Q: What does r2SCAN+rVV10 give for the reaction Si-N + NH3 → Si-NH2 + H-N of one molecule with one Si-N bond in a-SiCN:H with 39 at.% H (modeled as Si36N22C28H54) (at one 1.72 Å bond picked as typical, with the attacked Si bonded to 3 N and 1 C, and the leaving N to 1 H and 2 Si at angles of 118° and 128° to the bond) (remark: the glass is a bond-switching model; other bonds change too; the highest of 2 saddles; rough, as the saddle's unstable mode wasn't resolved)?
A: The zero-point energy (ZPE) contribution to the transition state energy, referenced to the isolated molecule and the empty glass is 0.10 eV.

Q: What does LC-ωPBE-D3(BJ)/SMD//B3LYP-D4 give for HF-induced splitting of Al(OH)F(H2O)-OAl(OH)2(H2O) (Al2O3 model cluster) at its Al–O bond with H3O⁺ as co-reactant under aqueous conditions (3 further explicit waters, etchant at 1 mol/L, its parts already together, a path on which the metal first binds the new group) (remark: this method missed its lab check; the change with temperature is unreliable; the metal has fewer neighbors than in many solids, so may react far more easily than its film; the metal may hold too few waters; ωB97M-V's barriers on metals are below measured ones; forms with a further bridge, which can be much lower, were left out)?
A: The base-10 logarithm of the per-bond Eyring rate in s⁻¹ at 80 °C and a pre-associated etchant concentration of 1 mol L⁻¹ is 5.0.

Q: What does PBE0-D3(BJ)//ωB97X-D3(BJ) give for gaseous CClBrI2 (name: bromochlorodiiodomethane)?
A: The ionisation energy (vertical) is 9.05 eV.

Q: What does r2SCAN on r2SCAN+rVV10 geometries give for a surface Ge atom (bonded to H, 2 Ge and Si, and to Mo of the adsorbate; 1.7 Å below the adsorbate-free surface's top heavy atom) beside reacted MoO2Cl2 (split into Cl2MoO (on Ge and H) and O (on Ge and Si)) on Si0.5Ge0.5(100) with OH and H coadsorbed at the Si and Ge sites, respectively, of every dimer, on alternate sides of the row (coverage 0.82 per nm²) (remark: one random arrangement of the alloy; other products may be lower)?
A: The ground-state q_Bader(Ge) is -0.04 e and the Q_Bader of Ge (final state, incl. core-hole charge) is -0.42 e.

Task: estimate the r2SCAN+rVV10 result for tBuOH adsorbed on hydroxylated monoclinic ZrO2(-111), with 4.5 bridging OH per nm² (coverage 0.75 per nm², intact) (remark: not checked against measurements; a bond of the surface opens).
Answer: adsorption energy (negative if bound) -1.36 eV

Q: What does transition-state theory on ωB97M-V//r2SCAN+rVV10 give for the reaction [C4H9S]* + HfCp2Me2 → Me* + [C4H9S]Hf(C5H5)2Me (HfCp2Me2 = bis(cyclopentadienyl)dimethylhafnium) at a full inhibitor layer of butanethiol (bound by BuSH + OH* → C4H9S* + H2O; 3.3 per nm²), less one molecule per cell, on amorphous HfO2 surface bearing 6.7 OH groups per nm² (1.19 nm² cell, gas at 10 Pa) (remark: not checked against measurements; an unconfirmed saddle; one patch of a glass that a learned potential made; with estimated vibrations)?
A: The log k (base 10, k in s⁻¹) for the surface reaction from the adsorbed state at 250 °C is 0.7.

Q: What does r2SCAN with HSE06 band edges give for an antimony dopant on a zinc site (Sb_Zn) in Zn2SnO4 (space group P4_122, no. 91) (on the 4c site with 4 O neighbours at a mean 1.99 Å) (remark: an unsure finite-size correction; a charge may not be stable; the host's gap may be too narrow)?
A: The charge-state transition level (3+/2+) referenced to the VBM is 1.66 eV and the charge-state transition level (3+/2+) under the CBM is 1.61 eV.

Q: What does r²SCAN give for the Ti_Cu substitution at the CSL Σ5 (310)[001] symmetric tilt boundary in θ CuAl2 (one solute atom per 0.91 nm²) (remark: not checked against measurements; a lower, rearranged form isn't counted)?
A: The impurity segregation energy at the most favourable site with respect to a substitutional lattice site in bulk CuAl2 (negative = exothermic) is -0.47 eV.

Task: estimate the ωB97M-V/SMD//B3LYP-D4 result for the breaking of the silicon–oxygen bond of SiF3–OB(OH)2, a molecular model of borosilicate glass, by solvent water (3 further explicit waters, in pure water, associative path) (remark: this method missed its lab check).
Answer: G(product complex) − G(separated reactants) at 25 °C -0.4 kJ/mol

Q: What does scalar-relativistic r2SCAN give for a neutral P atom interacting with a second neutral P atom in vacuum (lowest electronic state found, the interaction energy over the bare nuclei's repulsion) (remark: not checked against measurements)?
A: The screening function of the repulsive pair potential at 1.5 Å is 0.000224, the screening function of the repulsive pair potential at 1.6 Å is -0.00118 and the screening function of the repulsive pair potential at 1.8 Å is -0.00262.

Q: What does transition-state theory on RPBE//r2SCAN+rVV10 give for the etch step CH3Cl(g) → CH3 (on 1 O) + Cl (on 1 Ti) (CH3Cl breaking its C-Cl bond) on bare anatase TiO2(001) (1.28 nm² cell) (remark: not checked against measurements)?
A: The log10(rate/s⁻¹) per free site, from the gas at 1 Torr and 25 °C is -15.4, the log10(rate/s⁻¹) per free site, from the gas at 1 Torr and 250 °C is -8.1 and the log10(rate/s⁻¹) per free site, from the gas at 1 Torr and 600 °C is -4.0.

Task: estimate the HSE06 result for substitutional point defect Re_B in an unsupported h-BN monolayer (remark: the spin is unsure; such sites, shapes and spins missed their lab check).
Answer: overall spin moment when the charge is -1 1 Bohr magnetons

Task: estimate the PBEsol on r2SCAN geometries result for the (110) antiphase boundary in SiC (space group F-43m, no. 216) (after sliding sideways from the ideal structure, under 3% compressive strain along the plane's normal, counting the work against that constant stress) (remark: not checked against measurements).
Answer: planar fault energy 2140 mJ/m²

Q: What does LAK + Landauer transport give for the hcp Ru (10-12)[1-210] symmetrical tilt grain boundary containing F (substituting for Ru, 1.46 solute atoms per nm²) (remark: the same calculation in r2SCAN missed its lab check on pure metals' clean boundaries)?
A: The ΔRA relative to the clean boundary is 0.063 fΩ m², the resistance–area product (RA) is 0.613 fΩ m², the average probability of electron reflection is 51.7 % and the area-normalised Landauer conductance, G/A is 0.8439 ×10¹⁵ S/m².

Q: What does PBEsol give for oxygen vacancy in TiN(001)/amorphous ZrO2/TiN(001) capacitor stack with 5.2 nm⁻² of additional oxygen (1.9 Å from the electrode's outer plane at interface 1, at a site bonded to 1 Ti + 2 Zr, 8.6×10¹³ per cm²) (remark: one site in one model; only metastable here)?
A: The electron transfer to the electrode from the defect (QTAIM/Bader), number of electrons is 0.76.

Q: What does r2SCAN+rVV10 give for a neutral Ga atom on Si's site in H-covered 4H-SiC(000-1) (0.98 nm² cell) (remark: this method missed its lab check; a state is metallic, and so sensitive to the k-mesh)?
A: The segregation energy from the sixth atomic layer to the second atomic layer (negative if favourable) is 0.13 eV and the segregation energy from the sixth atomic layer to the fourth atomic layer (negative if favourable) is 0.02 eV.

Q: What does ωB97M-V/SMD//B3LYP-D4 give for the aqueous cleavage of the Si-N bond of Si(NH2)2(OH)-NHSiH3 (a cluster model of silicon nitride) by water (helped by NH4⁺) (3 further explicit waters, etchant at 1 mol/L, associative path) (remark: this method missed its lab check; ωB97M-V's Si-N barriers are far below those from measured etch rates)?
A: The ΔE‡_elec(gas) contribution to ΔG‡ (25 °C) is -60.6 kJ/mol, the continuum solvation term of the activation Gibbs energy ΔG‡ at 25 °C is 46.7 kJ/mol, the ZPE contribution to ΔG‡ at 25 °C is 8.3 kJ/mol, the ΔH‡_thermal (25 °C, excl. ZPE) is 1.1 kJ/mol and the -TΔS term in the Gibbs free energy barrier at 25 °C is 48.1 kJ/mol.

Q: What does RPBE at r2SCAN's lattice give for C on O's site next to N on O's site in alpha-quartz SiO2 (space group P3221) (charge 0, C1 symmetry)?
A: The d(C–N) at the defect is 1.467 Å.

Q: What does r2SCAN-D4//ωB97X-D3(BJ) give for the gas-phase dissociative electron attachment e⁻ + ReO(OH) → Re(OH)⁻ + O (remark: not checked against measurements)?
A: The thermochemical onset at 0 K is 6.40 eV.

Task: estimate the r²SCAN result for an extra Cu atom in amorphous As2Se3 (charge +1, mean over cells) (remark: a learned potential made the glass).
Answer: Bader charge of Cu at the transition state of migration 0.43 e, net spin moment at the transition state of migration 0 Bohr magnetons, first-neighbor distance of Cu at the saddle point for migration 2.31 Å and strain energy of the glass at the transition state of migration 0.33 eV

Task: estimate the r2SCAN ΔSCF result for a Zn atom (neighbours O at 1.90, 1.94, 2.02, 2.30 and 2.39 Å; nearest metal In at 2.80 Å; 2.41 Å from the defect) at an O vacancy (charge +2; the missing O was bonded to 1 In, 1 Ga and 1 Zn; nearest metals In at 2.4 Å, Zn at 2.4 Å, Ga at 3.2 Å, Ga at 3.3 Å and In at 3.4 Å) in a-InGaZnO (In:Ga:Zn = 1:3:2) (remark: not checked against measurements; a learned potential made the glass; includes a lasting rearrangement of the glass; without the cell's charged background, about 0.2 eV higher per unit of positive charge).
Answer: zinc 2p core-level binding energy minus its mean value in the film without defects 0.42 eV

Task: estimate the transition-state theory with Eckart tunneling on PBE0-D3(BJ)//ωB97X-D3(BJ) result for the protonolysis reaction IrF6 + HN(CH3)2 → Ir(N(CH3)2)F5 + HF in the gas phase (remark: the same calculation in ωB97M-V missed its lab check on rates; needs a change of spin, so may be far slower; strong spin-orbit coupling is left out).
Answer: quartet-channel log₁₀[k_HPL/(cm³ molecule⁻¹ s⁻¹)] at 100 °C -16.4, quartet-channel log₁₀[k_HPL/(cm³ molecule⁻¹ s⁻¹)] at 200 °C -15.5, quartet-channel log₁₀[k_HPL/(cm³ molecule⁻¹ s⁻¹)] at 300 °C -14.9 and quartet-channel log₁₀[k_HPL/(cm³ molecule⁻¹ s⁻¹)] at 400 °C -14.5

Task: estimate the LAK on r2SCAN geometries result for 3C-SiC (F-43m) with As on 3.12% of the C sites (1.5×10²¹ cm⁻³) (periodic array of neutral dopants, at the undoped r2SCAN lattice, no spin-orbit coupling) (remark: the same calculation in HSE06 missed its lab check; the Fermi level is uncertain).
Answer: EF − E_VBM 2.449 eV

Q: What does optB88-vdW//rev-vdW-DF2 give for the reaction SiClN(C(CH3)(NCH3))(CH3)* → SiN(C(CH3)(NCH3))(CH3)* + Cl* on Ni/Si-terminated NiSi(111) (remark: the same calculation in rev-vdW-DF2 missed its lab check; the surface itself rearranges)?
A: The activation energy from the adsorbed reactant is 0.17 eV.

Q: What does HSE06+rVV10 on r2SCAN+rVV10 geometries give for one Ni atom on free-standing monolayer 1H-WSe2 with two neighbouring empty Se columns (remark: the same calculation in r2SCAN+rVV10 missed its lab check)?
A: The E_bind at the most favourable binding site, free-atom reference, positive when bound is 3.47 eV, the ETS − E_free atom for penetration through the sheet is -2.32 eV, the ΔE_min (ref. adatom on pristine sheet) is -1.68 eV and the energy at the top of the pass-through path measured from the adatom state on the pristine monolayer is -0.53 eV.

Task: estimate the B2GP-PLYP-D3(BJ)//ωB97X-D3(BJ) result for the ionizing collision of an electron with a free SbO2(OH) molecule producing SbO(OH) + O⁺ + 2e (remark: not checked against measurements).
Answer: thermochemical onset at 0 K 15.82 eV

Task: estimate the scalar-relativistic r2SCAN result for an isolated pair of neutral Ga and Ru atoms (lowest electronic state found, classical scattering by the repulsive part of the potential, Ga striking Ru at rest, by laboratory energy) (remark: not checked against measurements).
Answer: cross-section for nuclear stopping at an energy of 169 eV 345 eV Å², cross-section for nuclear stopping at an energy of 507 eV 651 eV Å², cross-section for nuclear stopping at an energy of 1690 eV 1180 eV Å² and cross-section for nuclear stopping at an energy of 5070 eV 1940 eV Å²

Q: What does r2SCAN+rVV10 give for HF on a fluorinated bixbyite Y2O3(111) slab with 3.1 F in bridging sites per nm² (coverage 0.52 per nm², intact) (remark: at best metastable, as a reacted form is lower in r2SCAN+rVV10)?
A: The shortest F(adsorbate)-Y(surface) bond length is 2.35 Å, the d_min(H···F) of F-H···F hydrogen bonds, adsorbate H to acceptor is 1.29 Å and the maximum adsorption-induced F–H bond length change is 0.105 Å.

Task: estimate the r2SCAN+rVV10 result for bis(tert-butylimido)bis(dimethylamido)molybdenum adsorbed on a full inhibitor layer of pyridine (bound by pyridine → C5H4N* + ½ H2; 4.5 per nm²) on bare (100) face of TiN (1.78 nm² cell) (remark: not checked against measurements).
Answer: molecular adsorption energy (negative if bound) -0.71 eV

Task: estimate the ωB97X-D3(BJ) result for vapor-phase SiH2 insertion into a bond of AlF3 producing Al(SiH2F)F2.
Answer: d(Al–F) of the broken bond in the product 3.33 Å, MBO(Al···F) for the cleaved bond in the product 0.02, interatomic distance R(Al-Si) of the newly created bond in the product 2.43 Å, BO_Mayer(Al–Si) of the new bond in the product 0.95, interatomic distance R(Si-F) of the newly created bond in the product 1.61 Å and BO_Mayer(Si–F) of the new bond in the product 1.06

Q: What does ωB97M(2)//PBE0-D3(BJ) give for the gas-phase reaction Ni(CH2CHCH2)Cp → NiCp + CH2CHCH2 (remark: not checked against measurements; far from the other functionals)?
A: The ΔHr(T = 298 K) is 412.5 kJ/mol.

Q: What does LAK on r2SCAN geometries give for an O atom (bonded to 3 In and 1 Zn; 2.56 Å from the defect) at an O vacancy holding two H (charge +2; as one H on metal and a hydroxyl; the missing O was bonded to 1 In, 1 Ga and 2 Zn; nearest metals Ga at 1.8 Å, Zn at 2.1 Å, In at 2.3 Å, Zn at 2.5 Å and Zn at 3.3 Å) in a-InGaZnO4 obtained at a quenching rate of 270 K ps⁻¹ (remark: such values missed their lab check; a learned potential made the glass)?
A: The electric quadrupole coupling constant C_Q of the O-17 nucleus is 1.77 MHz.